1. ordered Hf0.5Zr0.5O2 [Pc, No. 7], Sr substitutional on Hf paired with a Ta substitutional on Hf (Sr_Hf–Ta_Hf), polar orthorhombic phase, Hf and Zr in alternate (001) planes, charge 0, spin 1/2, about C1 symmetry, nucleus: Ta with 7 O at 1.85 to 2.28 Å, part of the defect, 3.74 Å from the atom with the most spin: hybrid DFT (HSE06) (remark: transition-metal guests' couplings missed their lab check; this charge is never the stable one; the PAW potential made test molecules' isotropic parts too large; the isotropic part lacks core polarization; in a test radical the isotropic part was over 25% off the all-electron value) smallest-magnitude principal value of the ¹⁸¹Ta hyperfine coupling tensor -0.08 MHz, ¹⁸¹Ta principal hyperfine constant of second-largest magnitude -0.42 MHz, ¹⁸¹Ta A-tensor principal component with the largest absolute value -0.48 MHz